amorphous Al$_2$O$_3$ with 7.2 F atoms/nm², surface O atom (bonded to 2 Al, and to Hf of the adsorbate; 2.1 Å below the adsorbate-free surface's top heavy atom) beside intact adsorbed HfCl4, adsorbate coverage of 0.90 per nm² / r²SCAN+rVV10 (remark: one small patch, and a learned potential made the glass; the surface is metastable, as it has a lower form; at best metastable, as a reacted form is lower) / min. O-Al bond distance 1.74 angstrom / O-Al bond length (max) 1.75 angstrom / distance from surface O to the bonded Hf atom of the adsorbate 2.33 angstrom